First-principles data

| Crystal | System | Method | Remark | 0 K thermochemical limit for the reaction [eV] |
|---|---|---|---|---|
| gas-phase dissociative electron attachment e⁻ + ZnMe(NiPr2) → ZnMe⁻ + NiPr2 | - | B2GP-PLYP-D3(BJ)//ωB97X-D3(BJ) | not checked against measurements | 2.38 |
| BiH⁻ + H dissociation channel of electron attachment to an isolated BiH2 molecule | - | ωB97M-V//ωB97X-D3(BJ) | not checked against measurements | 0.89 |
| dissociative ionization of gaseous B(OH) to B + OH⁺ + 2 e⁻ by electron impact | - | B2GP-PLYP-D3(BJ)//ωB97X-D3(BJ) | not checked against measurements | 19.61 |
| gas-phase dissociative electron attachment e⁻ + iPrOH → CH3CHOH + CH3⁻ | parent molecule: isopropanol | r2SCAN-D4//ωB97X-D3(BJ) | not checked against measurements | 3.40 |
| SH⁻ + Si(SH) fragmentation channel in DEA to gaseous Si(SH)2 | - | ωB97M-V//ωB97X-D3(BJ) | not checked against measurements | 1.34 |
| gas-phase dissociative electron attachment e⁻ + HfMeCl → HfMe⁻ + Cl | - | PBE0-D3(BJ)//ωB97X-D3(BJ) | not checked against measurements | 4.99 |
| dissociative attachment process e + RhCl2(OH) → Cl⁻ + RhCl(OH) in the gas phase | - | PBE0-D3(BJ)//ωB97X-D3(BJ) | not checked against measurements; a ground state's spin is unsure | -1.17 |
| the gas-phase dissociative ionization e⁻ + MoMeCl3 → MoMeCl2 + Cl⁺ + 2 e⁻ | - | B2GP-PLYP-D3(BJ)//ωB97X-D3(BJ) | not checked against measurements | 16.72 |
| the gas-phase dissociative electron attachment e⁻ + Co(SiCl3)(CO)2 → Co(CO)2 + SiCl3⁻ | - | ωB97M-V//ωB97X-D3(BJ) | not checked against measurements; the double hybrid and the other functionals disagree; a ground state's spin is unsure | -0.72 |
| the gas-phase dissociative electron attachment e⁻ + TeH(tBu) → TeH + tBu⁻ | - | r2SCAN-D4//ωB97X-D3(BJ) | not checked against measurements | 1.97 |
| gas-phase dissociative electron attachment e⁻ + P(tBu)Cl2 → P(tBu)Cl⁻ + Cl | - | ωB97M-V//ωB97X-D3(BJ) | not checked against measurements | 2.25 |
| gas-phase dissociative electron attachment e⁻ + SnMe3(NC4H8) → SnMe3 + NC4H8⁻ | ligand: pyrrolidino | ωB97M-V//ωB97X-D3(BJ) | not checked against measurements | 2.20 |
| gas-phase dissociative electron attachment e⁻ + InMePh → InPh + CH3⁻ | - | B2GP-PLYP-D3(BJ)//ωB97X-D3(BJ) | not checked against measurements | 0.99 |
| the gas-phase dissociative ionization e⁻ + Nb(SH)5 → Nb(SH)4 + SH⁺ + 2 e⁻ | - | r2SCAN-D4//ωB97X-D3(BJ) | not checked against measurements | 12.43 |
| gas-phase reaction e + LuH → H⁺ + Lu + 2e | - | CCSD(T)//ωB97X-D3(BJ) | not checked against measurements; includes a large, rough spin-orbit shift; an atom's spin-orbit lowering may be too small | 16.76 |
| dissociative attachment process e + InCl2I → I⁻ + InCl2 in the gas phase | - | B2GP-PLYP-D3(BJ)//ωB97X-D3(BJ) | not checked against measurements | -0.27 |